CaNi<sub>2</sub>Ga<sub>2</sub> in P4/nmm, no. 129 was studied in DFT (r2SCAN), where its real part of the dielectric function at 633 nm equals -10 and its ε<sub>2</sub> at 633 nm equals 15.
Within DFT (r2SCAN), CaMgAg in P-62m, no. 189 is found to have a real part of the dielectric function at 633 nm of -13 and an ε<sub>2</sub> at 633 nm of 5.7.
Y<sub>2</sub>Rh<sub>2</sub>Ir<sub>3</sub>B<sub>4</sub> in Fmmm, no. 69 was studied in DFT (r2SCAN), where its real part of the dielectric function at 633 nm equals 3.7 and its ε<sub>2</sub> at 633 nm equals 24.
Y5Si3 in P63/mcm was studied in DFT (r2SCAN), where its real part of the dielectric function at 633 nm equals 3.9 and its ε<sub>2</sub> at 633 nm equals 17.